* amorphous organosilicate dielectric (SiCOH) averaging 0.67 methyl groups per silicon atom (simulated as Si₂₇C₁₈O₄₅H₅₄), reaction Si-O + H2 → Si-H + H-O of one molecule with one Si-O bond, attack on Si bonded to 3 O and 1 C, cleaving one 1.63 Å bond to O that bridges 2 Si at 134°, site chosen for low TS energy: r2SCAN on r2SCAN+rVV10 geometries (remark: barely checked against measurements; the glass is a bond-switching model; probably about 0.2 eV too low, to judge by coupled cluster on molecules) energy of the transition state with respect to the separated reactants (free molecule and glass) 2.50 eV, barrier to reaction from the molecule's energetically most favourable state beside the bond 2.37 eV
* H/4H-SiC(0001̄) at a coverage of one H on every surface C site, etch step (*Si)3CH + H2O(g) → (*Si)3C(OH) + H2(g) (H2O replacing H), supercell cross-section 0.98 nm²: rev-vdW-DF2//r2SCAN+rVV10 (remark: r2SCAN+rVV10 missed its lab check on barriers; a lower path may exist; on the hexagonally stacked one of this polytype's two terraces) activation energy Ea with respect to the adsorbed reactant state 4.19 eV, ΔE‡ measured from the separated reactants 4.05 eV, Ea,rev (from adsorbed products) 2.83 eV, overall energy barrier (largest increase from any state to a subsequent one, including desorption) 4.19 eV
* low-density a-InGaZnO₄ model with ρ = 5.24 g·cm⁻³, In atom (neighbours O at 2.02, 2.05, 2.06 and 2.14 Å; nearest metal Zn at 3.15 Å; 2.72 Å from the defect) at interstitial H (charge 0; as H on metal; nearest metals Zn at 1.8 Å, In at 2.4 Å, Zn at 2.6 Å, In at 2.7 Å and Zn at 2.8 Å): LAK on r2SCAN geometries (remark: a learned potential made the glass; the structure isn't a minimum in HSE06; the isotropic part lacks core polarization; this form is never the stable one in HSE06) A_iso(¹¹⁵In) -107 MHz, ¹¹⁵In hyperfine coupling tensor principal component (smallest in magnitude) -104 MHz, ¹¹⁵In hyperfine interaction along the principal axis of second-strongest coupling -107 MHz, largest-magnitude eigenvalue of the In-115 hyperfine matrix -109 MHz
* gas-phase dissociative ionization e⁻ + ZrCl3(acac) → ZrCl3 + acac⁺ (rearranged) + 2 e⁻, acac: acetylacetonato: r2SCAN-D4//ωB97X-D3(BJ) (remark: not checked against measurements) 0 K thermochemical threshold energy 13.53 eV
* ZnTe (F-43m), Sc on Zn's site at the coherent twin boundary on (111), a rotation twin, charge +1: r2SCAN (remark: not checked against measurements) dopant segregation energy at the site closest to the fault plane, taken from the side of the polar fault with the lower dopant energy, negative values meaning segregation is favored -0.026 eV, minimum segregation energy over sites near the planar fault, for the side of the polar fault on which the defect has the lower energy, negative if bound to the fault -0.030 eV
* the reaction SiHCl3* → SiHCl2* + Cl* on Rh(211): r2SCAN+rVV10//rev-vdW-DF2 (remark: the same calculation in rev-vdW-DF2 missed its lab check; it probably has a faster way to split; the saddle is mainly another motion than the bond's breaking; the slab's lower magnetic state isn't used; further bonds break past the saddle) forward activation barrier from the adsorbed reactant 0.09 eV, saddle-point energy with respect to the gaseous reactant -1.06 eV
* Ru(0001), with a quarter layer of O in hcp hollows (2×2), C atom (bonded to 3 H and C; one of 3 alike) of intact adsorbed AlEt3, coverage 0.99 per nm²: r2SCAN ΔSCF on r2SCAN+rVV10 geometries (remark: not checked against measurements) core-level C 1s binding-energy shift (relative to C bonded to 3 H and C in gaseous AlEt3, after adding the adsorbate-free surface's work function) -1.27 eV, initial-state part of the C 1s shift (relative to C bonded to 3 H and C in gaseous AlEt3, after adding the adsorbate-free surface's work function) 1.40 eV, final-state (screening) part of the C 1s shift (relative to C bonded to 3 H and C in gaseous AlEt3, after adding the adsorbate-free surface's work function) -2.67 eV
* isolated Mo adatom on Ta(110) under 3% biaxial tensile strain: r2SCAN+rVV10 (remark: the program warned about an electronic state) closest Ta separation at the energetically most favourable adsorption site 2.49 Å, adatom height at the lowest-energy site, relative to the outermost atom of the clean surface 1.42 Å, Bader charge at the lowest-energy site -0.65 e, adatom spin moment magnitude (Hirshfeld) at the preferred adsorption site 0.01 Bohr magnetons
* fcc Cu, Li_Cu: PBEsol (remark: this method missed its lab check) V_rel 0.3 Å3, slope of the defect formation energy versus biaxial strain in the (111) plane (tensile positive) -4 meV/%, dE_f/dε (uniaxial stress ∥ [100], tensile ε > 0) -1 meV/%
* amorphous In-Ga-Zn oxide (In:Ga:Zn = 10:1:1), O atom (bonded to 4 In at 2.16 to 2.27 Å), defect-free, quenched sample 3: r2SCAN (remark: such values missed their lab check; a learned potential made the glass) electric quadrupole coupling constant C_Q of the O-17 nucleus -2.14 MHz, asymmetry ηQ of the quadrupole coupling tensor 0.75
* model native oxide of Cu: Cu₂O(100), bridging OH coverage 5.6 per nm², reaction [C4H10O3P]* + Ru(tmm)(CO)3 → [C4H10O3P]Ru(tmm)(CO)2* + CO (Ru(tmm)(CO)3 = tricarbonyl(trimethylenemethane)ruthenium) at a full inhibitor layer of butylphosphonic acid (bound by BuPO3H2 + OH* → PC4H10O3* + H2O; 5.6 per nm²), simulation cell cross-section 1.43 nm²: rev-vdW-DF2//r2SCAN+rVV10 (remark: not checked against measurements; from a constrained structure, not a true saddle) transition-state energy referenced to the reactants at infinite separation 6.79 eV, reaction barrier from the adsorbed state 7.11 eV
* otherwise hydrogen-terminated Ge(110) surface, band of the symmetric P-H stretch of PH2 bonded to Ge (one mode per cell) at the reacting site after the step PH3(g) → PH2* + H* (at two bonded surface atoms (bare Ge and bare Ge)), supercell cross-section 1.4 nm²: rev-vdW-DF2 (remark: the product may have lower forms) harmonic normal-mode frequency 2284 cm^-1
* diamond cubic Si (Fd-3m), Pt on Si's site next to Zn on Si's site, net spin 0 μB at charge 0 and 1 μB at charge -1: HSE06 + one-dimensional multiphonon theory (remark: from an extrapolated curve; such values missed their lab check badly, and real capture can be far faster) direct multiphonon electron capture cross-section at room temperature, charge state 0 3.3e-15 cm², direct multiphonon electron capture cross-section at 150 K, charge state 0 4.3e-15 cm², direct multiphonon electron capture cross-section at 450 K, charge state 0 2.5e-15 cm², nonradiative electron capture coefficient at room temperature, direct multiphonon emission, for a center initially in charge state 0 6.8e-08 cm³/s, activation energy of the electron capture cross-section near 300 K, charge state 0 -0.01 eV
* freestanding ZrO₂ membrane with (111) faces and 5 cation layers, derived from the polar oIII polymorph (Pca2_1), polar axis ∥ c, surface O-to-F exchange (2 F per O) at a coverage of 2 exchanged O per 46 Å² on each face: LDA on r2SCAN+rVV10 geometries (remark: not checked against measurements; it may have no barrier to the lower form; only metastable) E_vac at the face with positive polarisation charge referenced to E_vac at the face with negative polarisation charge -1.19 eV
* Al-doped rutile TiO₂ with 2 Al replacing Ti and 1 O vacancy per 8 formula units, lowest-energy config. found, (001) film, ε_biaxial = 0%, SG Cm, ideal rutile axes a ≤ b: LDA (remark: not checked against measurements) unit-cell dimension a 4.504 Å, b-axis length 4.504 Å, c lattice parameter 2.927 Å, cell volume per formula unit 29.68 Å3, largest departure of a unit-cell angle from 90° 1.7 degrees
* Ge (Fd-3m) with Bi on 1.85% of the Ge sites (8.1×10²⁰ cm⁻³), periodic array of neutral dopants, at the undoped r2SCAN lattice, no spin-orbit coupling, conduction band edge taken at L: HSE06 on r2SCAN geometries (remark: not checked against measurements) doped-to-undoped band velocity ratio at the Fermi surface, corrected for supercell band folding 0.99, spectral weight of the unfolded band at the Fermi surface 92 %, fraction of the band's weight on bismuth at the Fermi surface 5.4 %, host band weight on the substitution site before doping (at the Fermi surface) 1.9 %
* amorphous SiO₂ with 4.1×10¹⁴ OH/cm², reaction [C4H9O3P]H* + HfCl4 → [C4H9O3P]HfCl3* + HCl at a full inhibitor layer of butylphosphonic acid (bound by BuPO3H2 + OH* → PC4H10O3* + H2O; 3.4 per nm²), 1.45 nm² supercell, gas pressure 10 Pa: transition-state theory on ωB97M-V//r2SCAN+rVV10 (remark: not checked against measurements; an unconfirmed saddle; one patch of a glass that a learned potential made; the slab has a lower form; with estimated vibrations) Arrhenius activation energy of the reaction from the adsorbed state at 250 °C 0.97 eV, log10 k_fwd (k_fwd in s⁻¹, adsorbed reactant) at 250 °C 3.8, log10 of the reaction probability per surface collision at 250 °C 0.0
* calcium–ruthenium neutral-atom pair in isolation, lowest state identified, spin-unrestricted SCF: scalar-relativistic r2SCAN number of spin-up minus spin-down electrons with the atoms 0.6 Å apart 0.00, number of spin-up minus spin-down electrons with the atoms 0.7 Å apart 0.00, number of spin-up minus spin-down electrons with the atoms 0.8 Å apart 0.00, number of spin-up minus spin-down electrons with the atoms 0.9 Å apart 0.00, number of spin-up minus spin-down electrons with the atoms 1 Å apart 0.00, number of spin-up minus spin-down electrons with the atoms 1.1 Å apart 0.00
* bare Ru(0001) versus amorphous SiO2 with 4.1 OH per nm², initial uptake of tricarbonyl(trimethylenemethane)ruthenium after the inhibitor 1,2,4-triazole (100 Pa; a layer with a one-molecule gap in each cell wherever it stays), precursor at 10 Pa: transition-state theory on r2SCAN+rVV10 (no better than guessing on published processes) (remark: this method missed its lab check on sticking probabilities; first steps on ideal surfaces, not a film's selectivity; one patch of a glass that a learned potential made; the limits are for a further step that takes 1 s or no time; the reference surface relaxed to a lower form; the slab has a lower form; this approach missed its lab check on selectivity; uptake on Ru(0001) is rough) lower bound on log10 of the ratio of uptake rates, Ru(0001) to SiO₂, at 250 °C 7.3, lower bound on log10 of the ratio of uptake rates, Ru(0001) to SiO₂, at 350 °C 7.0, upper bound on log10 of the uptake-rate ratio, Ru(0001) to SiO₂, at 250 °C 8.8, upper bound on log10 of the uptake-rate ratio, Ru(0001) to SiO₂, at 350 °C 10.3
* the reaction SiCl3N(C(CH3)(NCH3))(CH3)* → Me-amd* + SiCl3* on Si-terminated IrSi(011) (axes b < a < c), Me-amd: N,N'-dimethylacetamidinate: RPBE//rev-vdW-DF2 (remark: a lower, chelated state may have been missed; only an estimate, as no saddle converged; the reactant is unbound in this method, so this means little) forward activation barrier from the adsorbed reactant 0.95 eV
* Al(C₂H₅)₃I(ads) + TiI₃(ads) → Al(C₂H₅)₂I(ads) + Ti(C₂H₅)I₃(ads) on Al-terminated γ-TiAl(110): r2SCAN+rVV10//rev-vdW-DF2 (remark: the same calculation in rev-vdW-DF2 missed its lab check; the energy of spin polarization is rev-vdW-DF2's; the program warned about an electronic state; only an estimate, as no saddle converged; the slab's lower magnetic state isn't used) ETS − EIS, with the reactants adsorbed separately as the initial state 0.30 eV
* gaseous MoCpCl(CO)3, name: tricarbonylchloro(cyclopentadienyl)molybdenum: ωB97M-V//ωB97X-D3(BJ) spin multiplicity of the lowest electronic state 1
* ordered Hf₀.₅Zr₀.₅O₂ (Pc, #7), Al_Zr, polar o-phase, (001) planes stacked Hf/Zr/Hf/Zr, q = -1: r2SCAN (remark: such values missed their lab check) initial-state O 1s BE shift vs. pristine bulk (one atom at 1.9 Å from the defect center, lower-valued of 2 distinct environments there) -0.42 eV, initial-state chemical shift of the oxygen 1s binding energy, referenced to the perfect lattice, for the atom with the higher value of 2 distinct kinds lying 1.9 Å from the centre of the defect -0.32 eV, initial-state chemical shift of the oxygen 1s binding energy, referenced to the perfect host, for the atom with the 3rd highest value among 3 distinct kinds located 2.0 Å from the centre of the defect -0.53 eV, oxygen 1s initial-state chemical shift in binding energy, referenced to the perfect lattice, for the atom with the 2nd highest value among 3 distinct kinds lying 2.0 Å from the centre of the defect -0.43 eV, O 1s binding energy shift from the defect-free crystal in the initial-state approximation, for one atom 2.0 Å from the defect centre (highest value of 3 site types at this distance) -0.34 eV, O 1s initial-state CLS (binding-energy scale, perfect-crystal reference) of one atom at a distance of 2.1 Å from the defect centre -0.27 eV
* gaseous IrCp(C2Me2)(CO)⁺, doublet, cation of: (2-butyne)(carbonyl)(cyclopentadienyl)iridium: ωB97X-D3(BJ) Hirshfeld spin population on the 2-butyne ligand 0.2, Hirshfeld spin population on the carbonyl ligand 0.07